Computed values

periclase (MgO), copper on the magnesium site, charge 0, spin 1/2, about D4h symmetry, nucleus: Cu with 6 O at 2.03 to 2.16 Å, part of the defect and with the most spin by DFT-HSE06 => atomic spin population (Voronoi partitioning) 0.765 electrons, l = 0 projected spin population in the atom's PAW sphere 0.007 electrons, net p-electron spin within the atom's projector augmented-wave sphere -0.002 electrons, d contribution to the site's PAW-sphere spin magnetisation 0.770 electrons
4H-CSi (P6_3mc), pair made of phosphorus on the silicon site and scandium on the silicon site, 4H polytype, charge +1, spin 1/2, on the quasi-cubic site of Si and the quasi-cubic site of Si, about C1 symmetry, nucleus: Si with 4 C at 1.86 to 1.90 Å, 1.88 Å from the atom with the most spin by PBEsol on HSE06 geometries => atomic spin population (Voronoi partitioning) 0.009 electrons
α-Al2O3 (R-3c), C on Al's site next to La on Al's site, charge +2, spin 1/2, about C1 symmetry, nucleus: O with 3 Al at 1.79 to 1.98 Å, 2.08 Å from the atom with the most spin by r²SCAN on HSE06 geometries => atomic spin population (Voronoi partitioning) 0.342 electrons
monoclinic HfO2, pair made of silicon on the hafnium site and titanium on the hafnium site, charge +1, spin 1/2, about C1 symmetry, nucleus: Ti with 6 O at 1.81 to 2.28 Å, part of the defect, 3.16 Å from the atom with the most spin by DD-PBE0 on HSE06 geometries (remark: a lower, rearranged state exists) => atomic spin population (Voronoi partitioning) 0.000 electrons
zinc-blende GaP (F-43m), Te on P's site next to a vacancy of Ga, charge +1, spin 3/2, about C3v symmetry, nucleus: Te with 3 Ga at 2.68 Å, part of the defect, 3.52 Å from the atom with the most spin by r²SCAN on HSE06 geometries (remark: the ground state is unsure) => atomic spin population (Voronoi partitioning) 0.154 electrons
HfO4Zr (Pc), pair made of gallium on the hafnium site and a hydrogen interstitial, polar orthorhombic phase, Hf and Zr in alternate (001) planes, charge +1, spin 1/2, about C1 symmetry, nucleus: Zr with 7 O at 2.04 to 2.28 Å, 2.14 Å from the atom with the most spin by DFT-HSE06 (remark: a lower, rearranged state exists) => atomic spin population (Voronoi partitioning) -0.008 electrons, l = 0 projected spin population in the atom's PAW sphere -0.002 electrons, d contribution to the site's PAW-sphere spin magnetisation -0.006 electrons
wurtzite AlN (P63mc), Pt on Al's site, charge +2, spin 1/2, about Cs symmetry, nucleus: Pt with 4 N at 1.97 to 2.03 Å, part of the defect and with the most spin by DD-PBE0 on HSE06 geometries => atomic spin population (Voronoi partitioning) 0.405 electrons
cubic O3Y2 (Ia-3), titanium on the yttrium site, charge 0, spin 1/2, on the Y site with 6 O at a mean 2.28 Å, about S6 symmetry, nucleus: Ti with 6 O at 2.14 to 2.16 Å, part of the defect and with the most spin by DD-PBE0 on HSE06 geometries => atomic spin population (Voronoi partitioning) 0.921 electrons
rutile (O2Ti), ruthenium on the titanium site, charge +3, spin 1/2, about Cs symmetry, nucleus: Ru with 6 O at 1.74 to 2.13 Å, part of the defect and with the most spin by PBEsol on HSE06 geometries => atomic spin population (Voronoi partitioning) 0.596 electrons
monoclinic O2Zr (P2_1/c), pair made of lanthanum on the zirconium site and lanthanum on the zirconium site, charge -1, spin 1/2, about C1 symmetry, nucleus: La with 7 O at 2.21 to 2.54 Å, part of the defect, 2.54 Å from the atom with the most spin by r²SCAN on HSE06 geometries (remark: this charge is never the stable one) => atomic spin population (Voronoi partitioning) 0.004 electrons
zinc-blende InP, arsenic on the indium site, charge +1, spin 1/2, about Td symmetry, nucleus: In with 4 P at 2.56 Å, 4.97 Å from the atom with the most spin, mean of 12 alike by DD-PBE0 on HSE06 geometries => atomic spin population (Voronoi partitioning) 0.000 electrons
diamond cubic Si, pair made of substitutional gold and a lithium interstitial, charge +1, spin 3/2, about C3v symmetry, nucleus: Si with 4 Si at 2.34 to 2.35 Å, 6.08 Å from the atom with the most spin, mean of 3 alike by DFT-HSE06 (remark: the ground state is unsure) => atomic spin population (Voronoi partitioning) 0.031 electrons, l = 0 projected spin population in the atom's PAW sphere 0.002 electrons, net p-electron spin within the atom's projector augmented-wave sphere 0.013 electrons, d contribution to the site's PAW-sphere spin magnetisation 0.001 electrons
zinc-blende AsGa (F-43m), platinum on the gallium site, charge 0, spin 3/2, about Td symmetry, nucleus: Ga with 4 As at 2.45 to 2.46 Å, 8.01 Å from the atom with the most spin, mean of 12 alike by DD-PBE0 on HSE06 geometries (remark: the ground state is unsure) => atomic spin population (Voronoi partitioning) 0.007 electrons
wurtzite GaN (P6_3mc), silver on the gallium site, charge -1, spin 1/2, about C3v symmetry, nucleus: Ag with 4 N at 2.14 to 2.20 Å, part of the defect, 2.14 Å from the atom with the most spin by DFT-HSE06 => atomic spin population (Voronoi partitioning) 0.323 electrons, l = 0 projected spin population in the atom's PAW sphere -0.005 electrons, net p-electron spin within the atom's projector augmented-wave sphere 0.012 electrons, d contribution to the site's PAW-sphere spin magnetisation 0.291 electrons, f-electron spin density integrated over the atomic PAW sphere 0.001 electrons
zinc-blende GeSi, cobalt interstitial, an ordered alloy, charge +1, spin 1, about Td symmetry, nucleus: Si with 4 Ge at 2.40 Å, 4.61 Å from the atom with the most spin, mean of 12 alike by DFT-HSE06 => atomic spin population (Voronoi partitioning) 0.006 electrons, l = 0 projected spin population in the atom's PAW sphere 0.001 electrons, net p-electron spin within the atom's projector augmented-wave sphere 0.003 electrons
beta-N4Si3, pair made of boron on the silicon site and magnesium on the silicon site, charge 0, spin 1/2, about C1 symmetry, nucleus: Si with 4 N at 1.70 to 1.85 Å, 1.85 Å from the atom with the most spin by PBEsol on HSE06 geometries => atomic spin population (Voronoi partitioning) 0.000 electrons
diamond (C), substitutional gold, charge -1, spin 1, about C3v symmetry, nucleus: C with 4 C at 1.47 to 1.56 Å, 2.66 Å from the atom with the most spin, mean of 3 alike by r²SCAN on HSE06 geometries => atomic spin population (Voronoi partitioning) -0.008 electrons
cassiterite (O2Sn), pair made of aluminum on the tin site and niobium on the tin site, charge +1, spin 1/2, about Cs symmetry, nucleus: Nb with 6 O at 1.89 to 2.08 Å, part of the defect, 4.69 Å from the atom with the most spin by r²SCAN on HSE06 geometries => atomic spin population (Voronoi partitioning) -0.001 electrons
low quartz (O2Si), pair made of hafnium on the silicon site and phosphorus on the silicon site, charge 0, spin 1/2, about C1 symmetry, nucleus: Hf with 5 O at 1.91 to 2.82 Å, part of the defect, 3.17 Å from the atom with the most spin by DFT-HSE06 (remark: this charge is never the stable one) => atomic spin population (Voronoi partitioning) 0.002 electrons, d contribution to the site's PAW-sphere spin magnetisation 0.001 electrons
hafnon (HfO4Si), pair made of boron on the silicon site and an oxygen vacancy, charge +2, spin 1/2, about Cs symmetry, nucleus: Hf with 8 O at 2.10 to 2.31 Å, 4.07 Å from the atom with the most spin by DFT-HSE06 => atomic spin population (Voronoi partitioning) 0.002 electrons, d contribution to the site's PAW-sphere spin magnetisation 0.002 electrons
beta-Ga2O3, vanadium on the gallium site, charge +1, spin 1/2, on the Ga site with 6 O at a mean 2.00 Å, about Cs symmetry, nucleus: Ga with 4 O at 1.82 to 1.89 Å, 3.34 Å from the atom with the most spin, mean of 2 alike by r²SCAN on HSE06 geometries => atomic spin population (Voronoi partitioning) 0.000 electrons
diamond-cubic Ge (Fd-3m), substitutional copper, at the measured lattice, charge 0, spin 1/2, about Cs symmetry, nucleus: Ge with 4 Ge at 2.44 to 2.45 Å, 3.96 Å from the atom with the most spin, mean of 2 alike by PBEsol on HSE06 geometries (remark: probably depends on the cell's size; sensitive to the k-mesh) => atomic spin population (Voronoi partitioning) 0.013 electrons
sinoite (N2OSi2), pair made of aluminum on the silicon site and boron on the silicon site, charge -1, spin 1/2, about C1 symmetry, nucleus: Si with 1 O at 1.61 Å and 3 N at 1.74 Å, 4.0 Å from the atom with the most spin by PBEsol on HSE06 geometries => atomic spin population (Voronoi partitioning) 0.002 electrons